Computed values

According to DFT (PBE), VNb₃CN₃ (Pmm2, No. 25) (+2% strain along the [010] axis, no transverse cell relaxation) has a mean distance to the nearest neighbour of 2.150 Å, a shortest distance from Nb to its first shell of neighbours of 2.152 Å and a longest distance from Nb to its first shell of neighbours of 2.267 Å.
At the DFT (PBEsol) level, InMnGdO₄ (I4mm, No. 107) (cell parameters taken from GdCuInO₄) shows a mean distance to the nearest neighbour of 2.069 Å and a mean distance from the Mn site to its 4 nearest neighbours of 1.919 Å.
According to DFT (r2SCAN), SnRh₂Ir (I4/mmm, No. 139) (+3.6% strain along the [001] axis, no transverse cell relaxation) has a mean distance to the nearest neighbour of 2.819 Å, a shortest distance from Rh to its first shell of neighbours of 2.819 Å and a longest distance from Rh to its first shell of neighbours of 2.819 Å.
At the DFT (r2SCAN) level, Ti₃Ca₂BaO₉ (Cmmm, No. 65) (cell parameters taken from BaSr₂Ti₃O₉) shows a mean distance to the nearest neighbour of 2.113 Å and a mean distance from the Ca site to its 12 nearest neighbours of 2.766 Å.
At the DFT (PBEsol) level, NbSi₅C₆ (P3m1, No. 156) ((0001) in-plane biaxial strain of +1.6%, no out-of-plane cell relaxation) shows a mean distance to the nearest neighbour of 1.924 Å, a shortest distance from Si to its first shell of neighbours of 1.901 Å and a longest distance from Si to its first shell of neighbours of 1.930 Å.
According to DFT (PBEsol), NbNaO₃ (R3m, No. 160) (remark: doubtful) has a mean distance to the nearest neighbour of 2.004 Å.
At the DFT (PBEsol) level, Al₂YN₃ (P3̄m1, No. 164) (cell parameters taken from YSc₂N₃) shows a mean distance to the nearest neighbour of 2.269 Å and a mean distance from the Al site to its 6 nearest neighbours of 2.245 Å.
According to DFT (PBEsol), CoIr₂Ru₃ (C2/m, No. 12) ((100) in-plane biaxial strain of +1%, no out-of-plane cell relaxation) has a mean distance to the nearest neighbour of 2.617 Å, a shortest distance from Co to its first shell of neighbours of 2.605 Å and a longest distance from Co to its first shell of neighbours of 2.686 Å.